DFT results

With LAK on r²SCAN geometries, we obtain for an O atom (bonded to 2 Ga and 1 Zn; 3.24 Å from the defect) at interstitial H (charge +1; as a hydroxyl; nearest metals Zn at 2.6 Å, In at 2.6 Å, In at 2.7 Å, Ga at 3.3 Å and Ga at 3.6 Å) in underdense amorphous InGaZnO4 of density 4.75 g/cm³ (remark: such values missed their lab check; a learned potential made the glass; includes a lasting rearrangement of the glass) a NQCC C_Q for ¹⁷O of 5.37 MHz.

With LAK on r²SCAN geometries, we obtain for an O atom (bonded to 3 Ga; 2.86 Å from the defect) at interstitial H (charge -1; as a hydroxyl; nearest metals Ga at 2.3 Å, Zn at 2.8 Å, Ga at 3.0 Å, Ga at 3.1 Å and Ga at 3.1 Å) in non-crystalline Ga-Zn oxide of metal composition Ga:Zn = 5:1 (remark: such values missed their lab check; a learned potential made the glass; metals trap two of the electrons, and in HSE06 such forms are almost never as stable as charge +1) a NQCC C_Q for ¹⁷O of -4.87 MHz.

With HSE06 on r²SCAN geometries, we obtain for an O atom (bonded to 1 In and 2 Ga; 2.45 Å from the defect) at an O vacancy (charge +2; the missing O was bonded to 2 In and 1 Ga; nearest metals Ga at 2.0 Å, Ga at 2.4 Å, In at 2.4 Å, In at 3.0 Å and Ga at 3.0 Å) in amorphous mixed oxide of indium, gallium and zinc in the atomic proportions 1:3:2 (remark: such values missed their lab check; a learned potential made the glass; includes a lasting rearrangement of the glass) a NQCC C_Q for ¹⁷O of 5.71 MHz.

Calculations on an O atom (neighbours Ga at 1.87 Å (which has 4 O), Zn at 2.12 Å (4 O), Zn at 2.12 Å (4 O), In at 2.39 Å (6 O); 3.96 Å from the defect) at an O vacancy holding one H (charge +1; as H on metal; the missing O was bonded to 2 In and 2 Zn; nearest metals In at 1.9 Å, Zn at 2.5 Å, In at 2.6 Å, Zn at 3.0 Å and Zn at 3.4 Å) in amorphous mixed oxide of indium, gallium and zinc in the atomic proportions 1:1:2 with LAK on r²SCAN geometries (remark: such values missed their lab check; a learned potential made the glass) yield a NQCC C_Q for ¹⁷O of 3.15 MHz and an EFG tensor asymmetry of 0.24.

Calculations on an O atom (bonded to 1 In and 2 Ga at 1.85 to 2.17 Å) in amorphous mixed oxide of indium, gallium and zinc in the atomic proportions 5:1:6 (pristine structure from quench run 3) with r²SCAN with semicore states (remark: such values missed their lab check; a learned potential made the glass) yield a NQCC C_Q for ¹⁷O of 5.68 MHz.

Calculations on an O atom (bonded to 1 In, 1 Ga and 2 Zn; 1.85 Å from the defect) at interstitial H (charge -1; as a hydroxyl; nearest metals Zn at 2.4 Å, Zn at 2.4 Å, Zn at 2.6 Å, Zn at 2.7 Å and In at 2.7 Å) in amorphous mixed oxide of indium, gallium and zinc in the atomic proportions 1:3:6 with HSE06 on r²SCAN geometries (remark: such values missed their lab check; a learned potential made the glass; it may ionize in a larger cell; metals trap two of the electrons, and in HSE06 such forms are almost never as stable as charge +1) yield a NQCC C_Q for ¹⁷O of -2.60 MHz.

With HSE06 on r²SCAN geometries, we obtain for an O atom (bonded to 3 In and 1 Zn; 3.03 Å from the defect) at an O vacancy holding two H (charge 0; as two H on metals; the missing O was bonded to 1 In and 3 Zn; nearest metals Zn at 1.9 Å, Zn at 2.1 Å, Zn at 2.2 Å, In at 2.3 Å and Zn at 3.0 Å) in non-crystalline In-Zn oxide of metal composition In:Zn = 1:3 (remark: such values missed their lab check; a learned potential made the glass) a NQCC C_Q for ¹⁷O of 1.70 MHz.

With HSE06 on r²SCAN geometries, we obtain for an O atom (bonded to 1 In and 2 Ga; 2.67 Å from the defect) at an O vacancy (charge +2; the missing O was bonded to 2 In and 1 Ga; nearest metals In at 2.3 Å, In at 2.4 Å, Ga at 2.6 Å, Zn at 3.4 Å and Ga at 3.5 Å) in amorphous mixed oxide of indium, gallium and zinc in the atomic proportions 3:1:2 (remark: such values missed their lab check; a learned potential made the glass) a NQCC C_Q for ¹⁷O of 3.37 MHz.